First-principles data

PET-OMat-S (machine-learned potential) predicts that Pd7SnP2Te2 (space group I4/mmm, #139) has an elastic constant C44 of 27.64 GPa and a Poisson's ratio (Hill average) of 0.353.